According to DD-PBE0 on HSE06 geometries, a Zn-on-Ga antisite defect in ZnGaInO₄ in P2/m (Ga and Zn ordered in rows, charge +1, spin 1, about Cs symmetry, nucleus: Zn with 4 O at 1.94 to 1.99 Å, 2.47 Å from the atom with the most spin, mean of 2 alike) (remark: the isotropic part lacks core polarization) has an a_iso(⁶⁷Zn) of -12.5 MHz and a ⁶⁷Zn anisotropic hyperfine constant b (A∥ = a + 2b) of 1.45 MHz.